DFT results

- lone ruthenium adatom on a pseudomorphic Mo monolayer film on W(110): r2SCAN+rVV10 (remark: the added element's arrangement is assumed) d_min(adatom–Mo) at the saddle point of the lowest-energy hopping path 2.32 Å, Δz from the clean surface's topmost atom, at the saddle point of the hop with the lowest activation energy 1.80 Å, net atomic charge from Bader analysis at the saddle of the easiest hop -0.57 e, Hirshfeld spin moment (absolute value) of the diffusing adatom at the top of the lowest hopping barrier 0.33 μB
- isolated Mo adatom on Mo(100): GGA-PBEsol d_min(adatom–Mo) at the saddle point of the lowest-energy hopping path 2.26 Å, Δz from the clean surface's topmost atom, at the saddle point of the hop with the lowest activation energy 1.78 Å, net atomic charge from Bader analysis at the saddle of the easiest hop -0.06 e, Hirshfeld spin moment (absolute value) of the diffusing adatom at the top of the lowest hopping barrier 0.00 μB
- single Au atom adsorbed on the pristine β-Mo₂N(001) surface: rev-vdW-DF2 shortest adatom–Mo bond length at the global-minimum site 2.83 Å, had at the global-minimum site (zero at the clean surface's outermost atom) 1.62 Å, Bader charge q in the most favorable site -0.55 e, size of the adatom's Hirshfeld spin moment at its lowest-energy binding site 0.00 μB
- lone cobalt adatom on a pseudomorphic Mo monolayer film on Ru(0001): r2SCAN+rVV10 (remark: functionals disagree on its spin; the added element's arrangement is assumed) d_min(adatom–Mo) at the saddle point of the lowest-energy hopping path 2.50 Å, Δz from the clean surface's topmost atom, at the saddle point of the hop with the lowest activation energy 1.92 Å, net atomic charge from Bader analysis at the saddle of the easiest hop -0.11 e, Hirshfeld spin moment (absolute value) of the diffusing adatom at the top of the lowest hopping barrier 2.19 μB